Relaxed structures from a DFT study of Cu on In's site in InAl3P4 (P-43m)

They can include metastable forms and reference structures, such as a clean host or a free molecule. Learned potentials proposed many of the starting structures, and made any amorphous part.

A periodic cell (Al18CuIn5P24, charge +3, net moment 1 μB), relaxed in DD-RSH-CAM with forces of up to 0.16 eV/Å left:
48
Lattice="-5.5794 -5.5794 5.5794 -5.5794 5.5794 5.5794 -5.5794 0 -11.1589" pbc="T T T"
P -6.376 -0.742 -9.174
Al -8.418 0.251 -8.299
P -7.137 1.574 -6.832
Al -8.06 -2.467 -5.987
In -11.139 0.015 -5.563
In -5.59 0.038 -5.497
Al -8.468 2.972 -5.504
P -7.106 -1.497 -4.127
P -9.687 1.487 -4.144
P -10.464 -4.863 -3.583
Al -8.399 0.014 -2.798
Al -2.736 -0.007 -2.83
Al -5.581 2.777 -2.774
Al -11.359 -2.745 -2.703
Al -10.963 2.783 -2.71
P -4.177 -1.414 -1.554
P -12.561 1.449 -1.585
P -7.073 -4.12 -1.502
P -9.73 -1.496 -1.529
P -7.038 1.424 -1.464
P -9.654 4.065 -1.237
Al -8.405 -2.812 -0.035
In -11.137 -0.004 -0.019
In -5.585 -0.014 0.01
Al -8.293 2.705 0.092
P -7.042 -1.507 1.402
P -4.123 1.523 1.403
P -7.001 4.136 1.442
P -9.684 -4.107 1.49
P -12.596 -1.42 1.481
P -9.687 1.398 1.474
Al -5.576 -2.807 2.707
Al -8.346 -0.073 2.749
Al -11.182 2.739 2.723
Al -5.539 2.879 2.76
Al -13.918 -0.161 2.921
P -4.145 -1.386 3.998
P -6.945 1.413 4.023
P -6.905 -4.199 4.105
P -9.663 -1.492 4.099
Al -8.641 2.494 5.148
Al -8.311 -2.827 5.521
In -11.163 -0.031 5.507
P -7.049 -1.459 6.981
P -9.674 1.495 6.955
Al -8.385 0.014 8.272
P -9.766 -1.272 9.703
Cu -11.19 -0.021 11.002

A periodic cell (Al18CuIn5P24), relaxed in DD-RSH-CAM with forces of up to 0.12 eV/Å left:
48
Lattice="-5.5794 -5.5794 5.5794 -5.5794 5.5794 5.5794 -5.5794 0 -11.1589" pbc="T T T"
P -7.096 1.507 -7.008
Al -8.42 -2.896 -5.592
In -5.637 -0.007 -5.587
Al -8.415 2.912 -5.577
P -9.752 -4.354 -4.168
P -12.586 -1.502 -4.146
P -7.093 -1.506 -4.146
P -9.71 1.505 -4.143
Al -11.148 2.906 -2.85
Al -11.158 -2.895 -2.838
Al -8.388 0.002 -2.818
Al -2.827 -0.016 -2.829
Al -5.569 2.783 -2.783
P -9.701 -1.505 -1.507
P -4.153 -1.443 -1.47
P -7.043 1.436 -1.458
P -12.581 1.504 -1.522
P -7.007 -4.129 -1.443
P -15.31 -1.211 -1.425
P -9.698 4.137 -1.437
In -11.142 0.002 -0.051
Al -8.368 -2.801 -0.003
In -5.589 -0.001 0.042
Al -8.368 2.78 -0.001
P -9.73 -4.13 1.435
P -1.425 -1.203 1.419
P -7.037 4.141 1.432
P -7.03 -1.506 1.5
P -12.58 -1.438 1.463
P -9.691 1.436 1.458
P -4.155 1.503 1.51
Al -5.58 -2.896 2.837
Al -13.911 -0.016 2.823
Al -8.344 0 2.812
Al -2.848 0.033 2.842
Al -11.169 2.784 2.775
Al -5.582 2.907 2.838
P -9.646 -1.505 4.136
P -4.147 -1.503 4.139
P -7.025 1.509 4.133
P -6.993 -4.357 4.172
Al -8.317 -2.892 5.582
In -11.098 -0.004 5.578
In -5.58 0.011 5.574
Al -8.319 2.91 5.571
Cu -5.575 5.567 5.575
P -9.64 1.507 7.008
Al -8.309 0.024 8.31

A periodic cell (Al18CuIn5P24), relaxed in DD-RSH-CAM with forces of up to 0.20 eV/Å left:
48
Lattice="-5.5794 -5.5794 5.5794 -5.5794 5.5794 5.5794 -5.5794 0 -11.1589" pbc="T T T"
P -7.037 1.471 -7.041
Al -8.387 -2.824 -5.581
In -5.593 -0.007 -5.589
Al -8.369 2.832 -5.599
P -9.752 -4.238 -4.211
P -12.613 -1.464 -4.118
P -7.049 -1.472 -4.136
P -9.681 1.462 -4.144
Al -11.134 -2.841 -2.844
Al -13.949 -0.012 -2.772
Al -8.363 -0.002 -2.797
Al -2.797 -0.005 -2.781
Al -11.104 2.831 -2.83
P -7.039 -4.128 -1.464
P -9.698 -1.48 -1.488
P -4.153 -1.45 -1.464
P -12.6 1.494 -1.5
P -7.029 1.452 -1.455
P -9.68 4.139 -1.459
P -15.328 -1.351 -1.357
Al -8.37 -2.797 -0.006
Cu -16.663 0.045 -0.041
In -11.149 0.002 -0.04
In -5.589 -0.003 0.032
Al -8.357 2.793 0
P -12.593 -1.447 1.449
P -1.474 -1.403 1.425
P -9.7 1.453 1.444
P -9.703 -4.133 1.452
P -7.04 -1.487 1.485
P -4.155 1.492 1.486
P -7.034 4.141 1.458
Al -11.147 -2.788 2.787
Al -5.581 -2.841 2.832
Al -13.946 0.012 2.757
Al -8.365 0.004 2.792
Al -2.809 0.04 2.791
Al -11.169 2.781 2.779
Al -5.568 2.861 2.843
P -9.686 -1.462 4.129
P -4.122 -1.469 4.12
P -7.03 1.467 4.123
P -7.043 -4.21 4.198
Al -8.376 2.809 5.543
Al -8.366 -2.807 5.595
In -11.152 0.006 5.572
In -5.584 -0.002 5.583
P -9.681 1.466 7.043

A periodic cell (Al18CuIn5P24, charge +1, net moment 1 μB), relaxed in DD-RSH-CAM with forces of up to 0.19 eV/Å left:
48
Lattice="-5.5794 -5.5794 5.5794 -5.5794 5.5794 5.5794 -5.5794 0 -11.1589" pbc="T T T"
P -7.054 1.486 -7.015
Al -8.384 -2.81 -5.619
In -5.589 0.002 -5.568
Al -8.385 2.849 -5.563
Cu -11.161 5.489 -5.564
P -9.769 -4.209 -4.21
P -7.062 -1.48 -4.143
P -12.617 -1.44 -4.117
P -9.689 1.467 -4.135
Al -11.19 -2.82 -2.824
Al -8.362 -0.003 -2.8
Al -2.776 -0.034 -2.778
Al -11.104 2.837 -2.822
P -7.052 -4.132 -1.484
P -9.696 -1.494 -1.5
P -4.153 -1.451 -1.468
P -7.028 1.448 -1.454
P -12.594 1.495 -1.501
P -15.329 -1.325 -1.396
P -9.694 4.141 -1.448
Al -8.365 -2.802 -0.006
In -11.14 -0.002 -0.042
In -5.587 -0.004 0.031
Al -8.363 2.784 -0.005
P -12.582 -1.447 1.45
P -1.465 -1.374 1.433
P -9.699 1.448 1.446
P -7.03 4.14 1.438
P -9.679 -4.132 1.472
P -7.033 -1.496 1.488
P -4.152 1.495 1.494
Al -11.141 -2.798 2.794
Al -5.545 -2.825 2.814
Al -13.953 -0.027 2.759
Al -8.364 -0.006 2.788
Al -2.811 0.055 2.808
Al -11.173 2.779 2.77
Al -5.605 2.856 2.824
P -9.661 -1.488 4.131
P -4.123 -1.448 4.118
P -7.036 1.467 4.119
P -6.97 -4.22 4.209
In -11.143 -0.002 5.549
Al -8.366 2.825 5.53
Al -8.346 -2.814 5.625
In -5.582 0.017 5.579
P -9.681 1.476 7.012
Al -8.365 0.034 8.363

A periodic cell (Al18CuIn5P24, charge +1, net moment 3 μB), relaxed in DD-RSH-CAM:
48
Lattice="-5.5794 -5.5794 5.5794 -5.5794 5.5794 5.5794 -5.5794 0 -11.1589" pbc="T T T"
P -7.055 1.48 -7.019
Al -8.371 -2.793 -5.632
In -5.585 0.001 -5.58
Al -8.405 2.829 -5.584
P -9.732 -4.137 -4.146
P -7.048 -1.482 -4.139
P -9.683 1.443 -4.133
Al -11.198 -2.79 -2.793
Al -8.357 -0.011 -2.797
Al -2.779 -0.039 -2.779
Al -11.106 2.805 -2.824
Al -5.572 2.781 -2.792
P -7.054 -4.129 -1.481
P -9.697 -1.475 -1.479
P -4.141 -1.465 -1.459
P -7.025 1.444 -1.455
P -12.605 1.48 -1.501
P -15.375 -1.344 -1.354
P -9.699 4.119 -1.446
Al -8.372 -2.804 -0.005
Cu -16.704 -0.008 -0.023
In -11.153 0.003 -0.024
In -5.571 0.001 0.023
Al -8.356 2.781 -0.001
P -12.602 -1.46 1.442
P -1.416 -1.398 1.41
P -9.699 1.451 1.444
P -9.685 -4.136 1.47
P -7.035 -1.485 1.469
P -4.135 1.485 1.483
P -7.022 4.125 1.451
Al -5.537 -2.8 2.793
Al -13.954 -0.041 2.774
Al -8.372 -0.011 2.782
Al -2.78 0.037 2.78
Al -11.163 2.775 2.776
Al -5.579 2.831 2.831
P -9.689 -1.47 4.123
P -4.116 -1.436 4.108
P -7.035 1.448 4.108
P -7.01 -4.15 4.165
Al -8.344 2.805 5.537
Al -8.37 -2.79 5.609
In -11.154 0.001 5.562
In -5.592 0.006 5.586
P -9.681 1.471 7.018
P -7.057 -1.443 7.052
Al -8.399 0.002 8.391

A periodic cell (Al18CuIn5P24, net moment 2 μB), relaxed in HSE06 with forces of up to 0.15 eV/Å left:
48
Lattice="-5.5794 -5.5794 5.5794 -5.5794 5.5794 5.5794 -5.5794 0 -11.1589" pbc="T T T"
P -7.05 1.469 -7.019
Al -8.395 -2.829 -5.619
In -5.588 0 -5.572
Al -8.391 2.85 -5.596
P -9.795 -4.236 -4.247
P -7.065 -1.481 -4.146
P -12.604 -1.446 -4.13
P -9.7 1.484 -4.137
Al -11.158 2.871 -2.854
Al -11.181 -2.845 -2.839
Al -8.373 0.003 -2.804
Al -2.765 -0.017 -2.745
P -7.055 -4.138 -1.481
P -9.705 -1.493 -1.499
P -4.15 -1.454 -1.453
P -12.592 1.488 -1.508
P -9.703 4.133 -1.456
P -15.319 -1.295 -1.385
P -7.031 1.446 -1.449
In -11.154 0.002 -0.05
Al -8.369 -2.799 -0.002
In -5.585 -0.003 0.038
Al -8.364 2.792 0.001
P -12.59 -1.449 1.443
P -1.416 -1.28 1.372
P -9.706 1.443 1.443
P -9.684 -4.137 1.477
P -7.031 -1.496 1.494
P -4.15 1.487 1.495
P -7.029 4.144 1.453
Al -13.973 -0.02 2.745
Al -11.146 -2.791 2.795
Al -5.555 -2.848 2.841
Al -8.357 0.005 2.801
Al -2.796 0.02 2.789
Al -11.172 2.783 2.778
Al -5.569 2.868 2.843
P -9.669 -1.478 4.138
P -4.124 -1.45 4.119
P -7.032 1.486 4.134
P -6.939 -4.248 4.267
Cu -5.588 5.442 5.546
Al -8.342 -2.827 5.614
In -11.144 0.003 5.563
In -5.576 0.016 5.574
Al -8.344 2.853 5.587
P -9.683 1.473 7.02
Al -8.362 0.009 8.361

A periodic cell (Al18CuIn5P24, net moment 2 μB), relaxed in DD-RSH-CAM:
48
Lattice="-5.5794 -5.5794 5.5794 -5.5794 5.5794 5.5794 -5.5794 0 -11.1589" pbc="T T T"
P -7.059 1.457 -7.021
Al -8.376 -2.791 -5.634
In -5.574 0.006 -5.572
Al -8.391 2.829 -5.595
P -9.704 -4.135 -4.136
P -7.059 -1.467 -4.134
P -9.707 1.481 -4.132
Al -11.217 -2.804 -2.807
Al -8.381 0.011 -2.805
Al -2.753 0.014 -2.753
Al -11.175 2.839 -2.829
Al -5.569 2.781 -2.784
P -7.045 -4.129 -1.475
P -9.706 -1.481 -1.488
P -4.123 -1.455 -1.463
P -12.602 1.471 -1.489
P -9.704 4.121 -1.451
P -15.297 -1.352 -1.413
P -7.032 1.443 -1.449
Al -8.37 -2.795 -0.003
In -11.159 0.001 -0.021
In -5.567 -0.01 0.023
Al -8.361 2.792 0.005
P -12.598 -1.464 1.449
P -1.417 -1.342 1.412
P -9.701 1.449 1.449
P -9.685 -4.129 1.468
P -7.037 -1.476 1.472
P -4.131 1.478 1.474
P -7.031 4.139 1.456
Al -5.591 -2.836 2.818
Al -13.947 -0.041 2.782
Al -8.36 0.005 2.795
Al -2.796 0.006 2.782
Al -11.16 2.792 2.778
Al -5.565 2.843 2.821
P -9.677 -1.474 4.122
P -4.138 -1.45 4.111
P -7.035 1.484 4.126
P -6.942 -4.216 4.226
Cu -5.652 5.459 5.498
Al -8.341 -2.831 5.57
In -11.139 -0.005 5.567
In -5.581 0.012 5.575
Al -8.346 2.835 5.595
P -7.046 -1.45 7.018
P -9.694 1.465 7.024
Al -8.37 0.007 8.36
